Simulation summary

1. cubic Cu (Fm-3m), (100) cleavage through a layer of substitutional Al on Cu sites, Γ_Al = 3.92 nm⁻² (1 per 4 primitive 2D cells), cell charge q = 0, cleaved between atomic planes spaced by 1.79 Å: DFT (r2SCAN) cohesive stress at a rigid separation of 0.25 Å 17.7 GPa, cohesive stress at a rigid separation of 0.45 Å 22.6 GPa, cohesive stress at a rigid separation of 0.56 Å 23.2 GPa, cohesive stress at a rigid separation of 0.65 Å 22.9 GPa, cohesive stress at a rigid separation of 0.9 Å 20.3 GPa, cohesive stress at a rigid separation of 1.4 Å 12.4 GPa
2. orthorhombic ZrSi2 (Cmcm), (010) cleavage, C49 (axes c < a < b), 1.53 Å gap between the separated planes, Si outermost on each side: DFT (r2SCAN) cohesive stress at a rigid separation of 0.15 Å 13.9 GPa, cohesive stress at a rigid separation of 0.3 Å 23.1 GPa, cohesive stress at a rigid separation of 0.45 Å 27.9 GPa, cohesive stress at a rigid separation of 0.6 Å 29.2 GPa, cohesive stress at a rigid separation of 0.8 Å 27.7 GPa, cohesive stress at a rigid separation of 1.05 Å 23.3 GPa
3. orthorhombic HfO2 (Pca2_1), (100) cleavage, polar orthorhombic structure, axes b < c < a, cut between atomic planes 0.17 Å apart, with O outermost on both sides: DFT (r2SCAN) cohesive stress at a rigid separation of 0.15 Å 23.2 GPa, cohesive stress at a rigid separation of 0.3 Å 35.0 GPa, cohesive stress at a rigid separation of 0.45 Å 39.1 GPa, cohesive stress at a rigid separation of 0.49 Å 39.3 GPa, cohesive stress at a rigid separation of 0.6 Å 38.4 GPa, cohesive stress at a rigid separation of 0.8 Å 33.5 GPa
4. tetragonal MoSi2 (I4/mmm), (001) cleavage through a layer of substitutional Ru on Mo sites, C11b structure, 2.44 Ru per nm² or 1 per 4 primitive cells of the plane, charge-neutral cell, cleaved between atomic planes 1.33 Å apart, Si-terminated on both sides: DFT (r2SCAN) cohesive stress at a rigid separation of 0.25 Å 27.1 GPa, cohesive stress at a rigid separation of 0.45 Å 34.1 GPa, cohesive stress at a rigid separation of 0.56 Å 34.8 GPa, cohesive stress at a rigid separation of 0.65 Å 34.4 GPa, cohesive stress at a rigid separation of 0.9 Å 30.1 GPa, cohesive stress at a rigid separation of 1.4 Å 16.2 GPa
5. cubic V (Im-3m), (100) cleavage, cut across the 1.49 Å interlayer gap: DFT (r2SCAN) (remark: r2SCAN probably overstates the clean faces' magnetism) cohesive stress at a rigid separation of 1.05 Å 25.2 GPa, cohesive stress at a rigid separation of 1.4 Å 21.5 GPa, cohesive stress at a rigid separation of 1.9 Å 13.4 GPa, cohesive stress at a rigid separation of 2.6 Å 6.54 GPa, cohesive stress at a rigid separation of 3.6 Å 2.01 GPa
6. cubic Mo (Im-3m), (100) cleavage through a layer of substitutional Sc on Mo sites, Γ_Sc = 2.52 nm⁻² (1 per 4 primitive 2D cells), cell charge q = 0, cleaved between atomic planes spaced by 1.58 Å: DFT (r2SCAN) (remark: r2SCAN probably overstates the clean faces' magnetism) cohesive stress at a rigid separation of 0.25 Å 28.8 GPa, cohesive stress at a rigid separation of 0.45 Å 37.7 GPa, cohesive stress at a rigid separation of 0.65 Å 39.5 GPa, cohesive stress at a rigid separation of 0.9 Å 36.0 GPa, cohesive stress at a rigid separation of 1.4 Å 25.0 GPa, cohesive stress at a rigid separation of 2.2 Å 11.7 GPa
7. Cu3Sn (Pmmn), cleavage on the (011) plane, D0a structure, axes b < c < a, cut between atomic planes 0.61 Å apart, with Cu outermost on both sides: DFT (r2SCAN) cohesive stress at a rigid separation of 1.05 Å 13.6 GPa, cohesive stress at a rigid separation of 1.4 Å 10.3 GPa, cohesive stress at a rigid separation of 1.9 Å 6.04 GPa, cohesive stress at a rigid separation of 2.6 Å 2.80 GPa, cohesive stress at a rigid separation of 3.6 Å 0.68 GPa
8. TiN (Fm-3m), cleavage through a sheet of B on N sites in the (100) plane, 2.79 B per nm² or 1 per 4 primitive cells of the plane, neutral cell, cut between atomic planes 2.12 Å apart, with Ti and N outermost on both sides: DFT (r2SCAN) cohesive stress at a rigid separation of 0.25 Å 28.8 GPa, cohesive stress at a rigid separation of 0.39 Å 31.4 GPa, cohesive stress at a rigid separation of 0.45 Å 31.2 GPa, cohesive stress at a rigid separation of 0.65 Å 27.4 GPa, cohesive stress at a rigid separation of 0.9 Å 20.1 GPa, cohesive stress at a rigid separation of 1.4 Å 9.13 GPa
9. PbSe (Fm-3m), cleavage on the (111) plane, cut between atomic planes 1.78 Å apart, with Se outermost on one side and Pb on the other: DFT (r2SCAN) cohesive stress at a rigid separation of 1.05 Å 13.4 GPa, cohesive stress at a rigid separation of 1.4 Å 11.2 GPa, cohesive stress at a rigid separation of 1.9 Å 6.89 GPa, cohesive stress at a rigid separation of 2.6 Å 3.16 GPa, cohesive stress at a rigid separation of 3.6 Å 1.11 GPa
10. Al (Fm-3m), cleavage through a sheet of interstitial B in the (111) plane, 3.63 B per nm² or 1 per 4 primitive cells of the plane, neutral cell, cut between atomic planes 2.30 Å apart: DFT (r2SCAN) cohesive stress at a rigid separation of 0.25 Å 10.8 GPa, cohesive stress at a rigid separation of 0.45 Å 14.4 GPa, cohesive stress at a rigid separation of 0.61 Å 15.1 GPa, cohesive stress at a rigid separation of 0.65 Å 15.1 GPa, cohesive stress at a rigid separation of 0.9 Å 13.8 GPa, cohesive stress at a rigid separation of 1.4 Å 8.90 GPa
11. hexagonal TiB2 (P6/mmm), (11-20) cleavage, AlB2-type phase, cut through a 1.51 Å interlayer gap, Ti and B atoms in the outermost plane of each half: DFT (r2SCAN) cohesive stress at a rigid separation of 1.05 Å 49.4 GPa, cohesive stress at a rigid separation of 1.4 Å 22.2 GPa, cohesive stress at a rigid separation of 1.9 Å 10.5 GPa, cohesive stress at a rigid separation of 2.6 Å 4.32 GPa, cohesive stress at a rigid separation of 3.6 Å 1.03 GPa
12. hexagonal ZnO (P6_3mc), (0001) cleavage, wz, cut across a 1.98 Å interplanar spacing, Zn/O terminations on opposite sides: DFT (r2SCAN) cohesive stress at a rigid separation of 1.4 Å 13.9 GPa, cohesive stress at a rigid separation of 1.9 Å 7.55 GPa, cohesive stress at a rigid separation of 2.6 Å 3.10 GPa, cohesive stress at a rigid separation of 3.6 Å 1.42 GPa